First-principles data

With DD-RSH-CAM, we obtain for interstitial F in Pb2ZrTiO6 (space group R3m) a r_min(F–Ti), charge state q = -1 of 2.15 Å.